At the HSE level, the (W_Hf + Al_Hf) complex in ordered Hf0.5Zr0.5O2 [No. 7] (polar orthorhombic phase, Hf and Zr in alternate (001) planes, charge -1, spin 1, about C1 symmetry, nucleus: Hf with 7 O at 2.05 to 2.26 Å, 3.54 Å from the atom with the most spin) (remark: hardly checked against measurements for such a metal; the isotropic part lacks core polarization) shows a principal ¹⁷⁷Hf hyperfine value (smallest in size) of 3.43 MHz, a principal ¹⁷⁷Hf hyperfine value (middle in size) of 3.62 MHz and a principal ¹⁷⁷Hf hyperfine value (largest in size) of 4.26 MHz.
According to HSE, the (N_O + Ca_Hf) complex in m-hafnia (charge 0, spin 1/2, on the O site with 3 Hf at a mean 2.08 Å, about C1 symmetry, nucleus: Hf with 7 O at 2.07 to 2.24 Å and 1 N at 2.28 Å, 2.28 Å from the atom with the most spin) (remark: the isotropic part lacks core polarization) has a principal ¹⁷⁷Hf hyperfine value (smallest in size) of -8.69 MHz, a principal ¹⁷⁷Hf hyperfine value (middle in size) of -9.29 MHz and a principal ¹⁷⁷Hf hyperfine value (largest in size) of -10.1 MHz.